Crystal & Space group & Case & Theory & Computed energy gap [eV] & experiment \\
\hline
Pb6Cd4Se4TeS5 & Pm & -3% uniaxial strain along [100] & HSE06 hybrid DFT & 0.82 & - \\
Ag4 Ga3 Sr2 Zn1 & P-4m2 & lattice fixed to that of Sr2MgAg4Ga3 & GGA-PBEsol & 0.00 & - \\
Cr1 O2 Sr1 & P4/mmm & biaxial ε_∥ = +2%, (100) plane & PBE0 & 2.88 & - \\
C5H4P2O3Se2 & P-1 & 2 GPa & vdW-DF3-opt1 & 1.34 & - \\
Al1 As7 Ga1 In5 & R3m & - & HSE06 hybrid DFT & 0.00 & - \\
CoPtRu2Si5 & P3m1 & on the lattice of CoPtNi2Si5 & vdW-DF-cx & 0.00 & - \\
Au2 Ge1 Se3 & P31m & - & TASK & 0.00 & - \\
ordered InTe0.25S0.75 & P21 & - & HSE06 hybrid DFT & 1.85 & - \\
ordered Cd0.6Hg0.4Se0.8Te0.2 & R3m & - & r2SCAN meta-GGA & 0.00 & - \\
Nb2WCo4Ni & Pmmm & - & LAK & 0.00 & - \\
Cu5 In1 Zn4 & P4/mmm & -1.6% strain applied along the [110] axis & HSE06 hybrid DFT & 0.00 & - \\
Ga1 Ni3 & I4/mmm & -0.75% strain applied along the [110] axis & HISS & 0.00 & unstrained Ga1 Ni3 (Cu3Au type, Pm-3m): band gap = 0 eV (a metal, no gap) \\
Hg2 S5 Se2 Zn5 & R3m & biaxial ε_∥ = +1.6%, (0001) plane & mBJ & 1.88 & - \\
InGa3Al4N2P6 & Cm & +2.4% shear strain between [100] and [010] & OFR2 & 0.00 & - \\
Cl4 K1 Tl1 & I41/a & biaxial ε_∥ = +1.5%, (100) plane & HSE12 & 4.25 & - \\
Cu1 Ta3 & Cmmm & 8 GPa & HSE06 hybrid DFT & 0.00 & - \\